Simulation summary

rhombohedral KHoS₂(10-14) with a NaCl-type TbAs(100) overlayer / r2SCAN+rVV10 / shortest interatomic distance across the interface: 2.78 Å / dipole potential step across the interface: 0.89 eV
Fm-3m NiSi2(111) on P42/mnm MgSb2O6(001) / r2SCAN+rVV10 / shortest interatomic distance across the interface: 1.64 Å / dipole potential step across the interface: -0.30 eV
cubic InP(110) with a tetragonal HfSiS(001) overlayer / r2SCAN+rVV10 / shortest interatomic distance across the interface: 3.28 Å / dipole potential step across the interface: 0.04 eV
I4/mcm CoSn2(101) on P21/c As2Se3(010) / r2SCAN+rVV10 / shortest interatomic distance across the interface: 2.34 Å / dipole potential step across the interface: -0.21 eV
P4/mmm Ba2Nb5O9(001) on Fm-3m LiCl(100) / r2SCAN+rVV10 / shortest interatomic distance across the interface: 2.07 Å / dipole potential step across the interface: -0.61 eV
I-42m Cu2CdGeTe4(001) on F-43m SiC(100) / r2SCAN+rVV10 / shortest interatomic distance across the interface: 2.08 Å / dipole potential step across the interface: -1.32 eV
P6/mmm BaAg5(0001) on I4/mmm Sr4As2O(001) / r2SCAN+rVV10 / shortest interatomic distance across the interface: 2.72 Å / dipole potential step across the interface: 1.86 eV
tetragonal Sr₂ZnN₂(001) with a pyrite CoS₂(100) overlayer / r2SCAN+rVV10 / shortest interatomic distance across the interface: 3.09 Å / dipole potential step across the interface: 2.81 eV
rhombohedral double perovskite Ba₂BiSbO₆(11-20) with a hexagonal LaGa₂(10-11) overlayer / r2SCAN+rVV10 / shortest interatomic distance across the interface: 1.89 Å / dipole potential step across the interface: -0.65 eV
Pm-3m TiIr3(110) on Pm-3m LaAlO3(110) / r2SCAN+rVV10 / shortest interatomic distance across the interface: 1.87 Å / dipole potential step across the interface: 0.40 eV
orthorhombic ScAlN₂(110) [wurtzite (10-10)] with a body-centered cubic W(110) overlayer / r2SCAN+rVV10 / shortest interatomic distance across the interface: 1.97 Å / dipole potential step across the interface: 2.01 eV
InSe(0001) [P6₃/mmc] with an orthorhombic IrGe(101) overlayer / r2SCAN+rVV10 / shortest interatomic distance across the interface: 2.56 Å / dipole potential step across the interface: 0.50 eV
orthorhombic BaPdS₂(010) with an anti-ThCr2Si2-type Gd₂BiO₂(101) overlayer / r2SCAN+rVV10 / shortest interatomic distance across the interface: 2.61 Å / dipole potential step across the interface: -0.23 eV
rhombohedral SnSb₂Te₄(0001) with a hexagonal NbAu₂(11-20) overlayer / r2SCAN+rVV10 / shortest interatomic distance across the interface: 2.66 Å / dipole potential step across the interface: 0.57 eV
pyrochlore-type La₂Zr₂O₇(110) with a cubic PrH₂(110) overlayer / r2SCAN+rVV10 / shortest interatomic distance across the interface: 2.10 Å / dipole potential step across the interface: -0.58 eV
I4/mcm Ta2Ni(101) on I-42d CuInTe2(103) / r2SCAN+rVV10 / shortest interatomic distance across the interface: 2.33 Å / dipole potential step across the interface: -0.54 eV
orthorhombic P(010) with a tetragonal Ta₂B(211) overlayer / r2SCAN+rVV10 / shortest interatomic distance across the interface: 1.92 Å / dipole potential step across the interface: -0.08 eV
cuprite Cu₂O(110) with a cubic C(110) overlayer / r2SCAN+rVV10 / shortest interatomic distance across the interface: 1.97 Å
palmierite-type Sr₃V₂O₈(01-12) with a rutile-type IrO₂(100) overlayer / r2SCAN+rVV10 / shortest interatomic distance across the interface: 1.99 Å / dipole potential step across the interface: 1.59 eV
orthorhombic perovskite YScO₃(001) with a bct In(101) overlayer / r2SCAN+rVV10 / shortest interatomic distance across the interface: 2.24 Å / dipole potential step across the interface: 0.61 eV
orthorhombic InPO₄(011) with a hexagonal Nb₃Te₄(10-10) overlayer / r2SCAN+rVV10 / shortest interatomic distance across the interface: 1.99 Å / dipole potential step across the interface: -2.54 eV
tetragonal Ba₄Sb₂O(001) with a CsCl-type TiTc(111) overlayer / r2SCAN+rVV10 / shortest interatomic distance across the interface: 2.74 Å / dipole potential step across the interface: 1.74 eV
cubic Sc₂O₃(110) with a cubic Ir(110) overlayer / r2SCAN+rVV10 / shortest interatomic distance across the interface: 2.11 Å / dipole potential step across the interface: 1.54 eV
P-6m2 TaN(11-20) on Pnma BaCO3(100) / r2SCAN+rVV10 / shortest interatomic distance across the interface: 2.12 Å / dipole potential step across the interface: 2.09 eV
trigonal SiO₂(10-10) with an orthorhombic Ta₃S₂(010) overlayer / r2SCAN+rVV10 / shortest interatomic distance across the interface: 2.10 Å
cubic CaTe(100) with a MAX-phase Ti₂GaN(10-11) overlayer / r2SCAN+rVV10 / shortest interatomic distance across the interface: 2.90 Å / dipole potential step across the interface: 0.90 eV
enargite-type Cu₃PSe₄(010) with a cubic TaC(100) overlayer / r2SCAN+rVV10 / shortest interatomic distance across the interface: 1.96 Å / dipole potential step across the interface: -1.12 eV
hexagonal BN(0001) with a cubic MgAu(111) overlayer / r2SCAN+rVV10 / shortest interatomic distance across the interface: 3.14 Å / dipole potential step across the interface: 0.72 eV
rhombohedral BaTiO₃(11-20) with an orthorhombic Pd₂B(010) overlayer / r2SCAN+rVV10 / shortest interatomic distance across the interface: 1.35 Å / dipole potential step across the interface: 1.02 eV
trigonal CaZn₂P₂(0001) with a TaN(10-10) [P-6m2] overlayer / r2SCAN+rVV10 / shortest interatomic distance across the interface: 2.16 Å / dipole potential step across the interface: 0.64 eV
cubic Cu₃VS₄(100) with a TiO₂(112) [I4₁/amd] overlayer / r2SCAN+rVV10 / shortest interatomic distance across the interface: 1.87 Å
chalcopyrite MgGeP₂(001) with a hexagonal Zr₅Ge₃(10-10) overlayer / r2SCAN+rVV10 / shortest interatomic distance across the interface: 2.26 Å / dipole potential step across the interface: -0.78 eV